DFT results

| Crystal | Case | Theory | Remark | Result |
|---|---|---|---|---|
| free-standing (111) slab of polar orthorhombic (Pca21) ZrO₂ with 4 cation layers | polar axis c, with 1 × (F⁻ added on the positive face and O replaced by F on the negative face) per 46 Å² cell | r²SCAN+rVV10 | not checked against measurements; the k-mesh can miss a band edge | ionisation energy (polarization's positive face) 7.33 eV; ionisation energy (polarization's negative face) 7.02 eV; electron affinity (polarization's positive face) 3.07 eV; electron affinity (polarization's negative face) 2.76 eV; calculated band gap (counting any surface states) 4.3 eV |
| m-Hf₀.₅Zr₀.₅O₂ (101) slab in vacuum (P21/c, 5 cation layers) | Hf and Zr in alternate planes, bare | one-shot HSE06 on r²SCAN+rVV10 orbitals and geometries | this method missed its lab check; the k-mesh can miss a band edge | ionisation energy (from the bulk band edge, face with the higher vacuum level) 8.03 eV; ionisation energy (from the bulk band edge, face with the lower vacuum level) 7.34 eV |